Computed values

Ac1 O4 Ta1 (space group P2/c, no. 13) by r2SCAN → formation energy -3.50 eV/atom
F3 Na1 Sn1 (space group P63mc, no. 186) by r2SCAN → formation energy -2.62 eV/atom
F3 H5 Si1 (space group P1, no. 1) by r2SCAN+D3 → formation energy -1.17 eV/atom
Cd3 Cr2 O6 (space group C2/m, no. 12) by r2SCAN+U → formation energy -1.66 eV/atom
Cl2 Mg1 O2 Pb2 (space group I4/mmm, no. 139) by HSE06 → formation energy -1.55 eV/atom
Au1 K2 Na1 O2 (space group Ibam, no. 72) by r2SCAN → formation energy -1.11 eV/atom
F2 Pb1 (space group P-62m, no. 189) by HSE06 → formation energy -2.35 eV/atom [measured: F2 Pb1 (phase not stated): formation enthalpy = -158.5 kcal/mol (single crystal, 298 K)]
Al1 K3 O6 Sb2 (space group P-3m1, no. 164) by r2SCAN → formation energy -1.93 eV/atom
KOH·2H2O (space group P4/nmm) by r2SCAN+rVV10 → formation energy -1.25 eV/atom [measured: KOH(H2O)2 (phase not stated): formation enthalpy = -251.2 kcal/mol (298.15 K)]
MoCl2 (space group C2/m) by r2SCAN+U+rVV10 → formation energy -0.98 eV/atom [measured: MoCl2 (Cmce): formation enthalpy = -288.4 kJ/mol (298 K)]
Cl6 Fr2 Lu1 Tl1 (space group Fm-3m, no. 225) by HSEsol → formation energy -2.07 eV/atom
Cl4 K2 Mn1 (space group Cmce, no. 64) by r2SCAN+U+rVV10 → formation energy -1.99 eV/atom